Simulation summary

| compound | symmetry | case | theory | remark | result |
|---|---|---|---|---|---|
| Co₂AsTe₂ | No. 194 | two-dimensional (2D) nanosheet, 3 layers | rVV10 | - | WF 4.79 eV |
| Mg₃Y₃CuZnGa | No. 143 | Yᵢ×, 27-atom cell | PBEsol | - | DOS within ~0.4 eV of EF 0.673 states/eV per atom |
| Sr₃IrO₆ | No. 14 | V(Sr)× (8-fold site), 40-atom cell, from the pure elements | PBEsol | not the ground state; doubtful | formation enthalpy 6.26 eV |
| Ba₄N₂HBr(112̄0) | No. 166 | 10.0 Å film | PBEsol | - | calculated minimum direct band gap 0.918 eV |
| MgCu₂SiS₂Se₂ | No. 5 | N(S), 1 in 8 | r2SCAN+D3(BJ) | doubtful | cell spin magnetic moment 0.056 Bohr magnetons; largest local magnetic moment (spin contribution) 0.026 Bohr magnetons |
| Zr₃S₂Se₄ | No. 146 | - | HSE06+D3(BJ) | - | calculated band gap 1.22 eV |
| Zr7TaC4N4 | Pm | Hf substituting for Zr (site 3 of 7), 1 in 21 | HSE06 | - | DOS within ~0.4 eV of EF 0.236 states/eV per atom |
| PdBi₂MnO₆ | No. 146 | Cr(Mn), 1 in 4 | vdW-DF | not the ground state; doubtful: the moment doesn't fit the electron count, so bands are partly filled on this k-mesh | cell spin magnetic moment 10.26 Bohr magnetons; largest local magnetic moment (spin contribution) 2.866 Bohr magnetons |
| Sc₃Au₂Al₂Zn₂ | No. 8 | - | r2SCAN-L | doubtful: it includes the strain energy of another functional's geometry | alloy formation enthalpy from the C2/m parent compounds Sc₃Au₂Zn₄ and Sc₃Au₂Al₄ -2.620 meV atom⁻¹ |
| SrPdAuAs₂(100) | No. 129 | 4.5 Å film | r2SCAN+rVV10 | - | calculated band gap 0.00 eV |
| Ga₅Al₃N₇P | No. 8 | Mn(Al) (site 2 of 3), 1 in 6 | r²SCAN | doubtful: the moment doesn't fit the electron count, so bands are partly filled on this k-mesh | calculated widest DOS gap near the Fermi level EF 0.384 eV; calculated electronic gap between occupied and empty levels 0.000 eV |
| PtSSe | - | Sb(Se) (site 2 of 3) in a sheet, 1 in 9 | r²SCAN | - | lattice parameter a 3.582 angstrom; lattice parameter b 18.94 angstrom; z_max − z_min of the atomic positions 3.158 angstrom; ⟨d⟩ from the doped site to its 3 NNs 2.648 angstrom; relative variation of the area per atom -0.090 % |
| WPt₁₂ | No. 204 | Hᵢ×, 26-atom cell | r²SCAN | - | greatest distance moved by any host atom 0.023 angstrom |
| RbAgH₂Br₄(010) | No. 23 | 12.1 Å film | HISS | - | ionization energy 7.24 eV |
| ZrNiSi | I4/mmm | (100) surface, 11.1 Å film | PBEsol | - | DOS within ~0.2 eV of EF 0.787 states/eV per atom |
| NiZn₁₃ | No. 12 | - | HSE06 | - | DOS within ~0.4 eV of EF 0.186 states/eV per atom |